According to r²SCAN, Ni4Ti2ZrAs4 (No. 6) has a formation energy per atom of -0.78 eV per atom.
According to r²SCAN, VY2B6 (No. 191) has a formation energy per atom of -0.62 eV per atom.
According to r²SCAN, IrRhLa2 (No. 11) has a formation energy per atom of -0.76 eV per atom.
According to r²SCAN, AgSc3O (No. 140) has a formation energy per atom of -1.48 eV per atom.
According to r²SCAN, Cs2SrP2O6 (R-3m) has a formation energy per atom of -2.63 eV per atom.
According to r²SCAN, ScMg4Au5 (P4/mmm) has a formation energy per atom of -0.67 eV per atom.
According to r2SCAN+rVV10, C12H13N5O2 (No. 2) has a formation energy per atom of -0.11 eV per atom.
At the r2SCAN+rVV10 level, Ca6Ge2NS (No. 14) shows a formation energy per atom of -1.11 eV per atom.
At the r²SCAN level, HfTi2Pd4Sb4 (I-42m) shows a formation energy per atom of -0.68 eV per atom.
According to r²SCAN, PdRuTi2Sb2 (No. 122) has a formation energy per atom of -0.73 eV per atom.
According to r²SCAN, RhW3B3 (No. 63) has a formation energy per atom of -0.36 eV per atom.
At the r²SCAN level, Bi2In9Mg (No. 123) shows a formation energy per atom of 0.02 eV per atom.
According to r2SCAN+rVV10, CsAuBi2 (P2/m) has a formation energy per atom of -0.31 eV per atom.
At the r²SCAN level, CuCa2BaF8 (No. 2) shows a formation energy per atom of -3.56 eV per atom.
According to r²SCAN, BeScB14 (No. 74) has a formation energy per atom of -0.23 eV per atom.
At the r²SCAN level, Ta3Al5 (Cmmm) shows a formation energy per atom of -0.27 eV per atom.
According to r2SCAN+U, VP4O12 (P21) has a formation energy per atom of -2.34 eV per atom.
At the r2SCAN+rVV10 level, NdSb (Fm-3m) shows a formation energy per atom of -1.45 eV per atom. Measurements on NdSb (Fm-3m) find a formation enthalpy of -58.8 kcal/mol (NaCl type).
At the r²SCAN level, silica (No. 64) shows a formation energy per atom of -3.00 eV per atom. When SiO2 (alpha, P3121) is measured, the formation enthalpy is -910.94 kJ/mol (298 K).
At the r²SCAN level, Ga5Co2Zr (No. 139) shows a formation energy per atom of -0.35 eV per atom.
At the r²SCAN level, Rh5Zr2Si3 (No. 36) shows a formation energy per atom of -1.00 eV per atom.
According to r²SCAN, SnZr2Mg (No. 123) has a formation energy per atom of -0.34 eV per atom.
At the r2SCAN+rVV10 level, ZnPbK2Cl6 (No. 148) shows a formation energy per atom of -1.75 eV per atom.
According to r²SCAN, FeTiSi2 (No. 55) has a formation energy per atom of -0.56 eV per atom.
According to r²SCAN, HfCaLi2Se4 (No. 10) has a formation energy per atom of -1.68 eV per atom.
At the r2SCAN+rVV10 level, AgBiAuTe3 (P21/m) shows a formation energy per atom of -0.09 eV per atom.
At the r²SCAN level, Zn5Ag2Pd (No. 139) shows a formation energy per atom of -0.18 eV per atom.
According to r2SCAN+rVV10, ZnTl3Rb3Cl8 (No. 166) has a formation energy per atom of -1.64 eV per atom.
According to r²SCAN, Hf8Sb2As (No. 12) has a formation energy per atom of -0.49 eV per atom.
According to r²SCAN, AuRhV2 (No. 123) has a formation energy per atom of -0.24 eV per atom.
According to r²SCAN, AgK2S8O26 (No. 2) has a formation energy per atom of -1.33 eV per atom.
At the r2SCAN+U level, 8H-barium manganite (No. 194) shows a formation energy per atom of -2.54 eV per atom.